When HgGa2Se2 in R-3m is calculated with DFT-HSE06, the optical dielectric constant is 7.35, the refractive index n is 2.71, the double refraction is 0.151, the sub-bandgap reflectance is 0.213 and the electronic dipole polarizability is 21.4 Å³ per formula unit. We ran DFT-r2SCAN on TlCuPO4 in C2/c and found that its average vibrational frequency of the thallium atoms is 50 cm^-1, its average vibrational frequency of the copper atoms is 215 cm^-1, its average vibrational frequency of the phosphorus atoms is 617 cm^-1 and its average vibrational frequency of the oxygen atoms is 496 cm^-1.